Computed values

* Rb₂Br₃ClF₂ (R3m): r²SCAN volume 35.9 Å³ per atom
* KTaN₂ (Pna2₁): r²SCAN volume 18.5 Å³ per atom
* LaYSi₄ (P6/mmm): r²SCAN volume 20.3 Å³ per atom
* Mg₂ZnWN₄ (Pmn2₁): PBEsol volume 12.6 Å³ per atom
* AgGeBSe4 (I-4): r²SCAN+rVV10 volume 22.9 Å³ per atom
* Te₄S (P3₂21): r²SCAN volume 34.2 Å³ per atom
* Ba5Ga (P4/mmm): LDA volume 44.9 Å³ per atom
* CuAlSn₂P₄ (I4̄2m): r²SCAN+rVV10 volume 21.8 Å³ per atom
* Mg₃SbN (Pm3̄m): r²SCAN volume 16.5 Å³ per atom
* Na₇InS₃ (I4/mmm): r²SCAN+rVV10 volume 23.3 Å³ per atom
* PbBi (Amm2): r²SCAN volume 32.4 Å³ per atom
* Na5Hg3 (P63/mcm): r²SCAN+rVV10 volume 26.5 Å³ per atom
* SrAc₂O₄ (I4̄2d): r²SCAN volume 16.7 Å³ per atom
* Tl₂Ga₂Sb₂O₇ (P3̄m1): r²SCAN volume 18.8 Å³ per atom
* Sr₂SF₂ (P3̄m1): optB86b-vdW volume 20.5 Å³ per atom
* Tl₅S₂I (I4/mcm): r²SCAN volume 32.0 Å³ per atom